LDA run on rhombohedral ordered SnTe₀.₂₅Se₀.₂₅S₁.₅ in R3m (remark: doubtful: the gap is so narrow that the bands may be inverted) finished: harmonic mean of the directional hole effective masses = 0.988 m0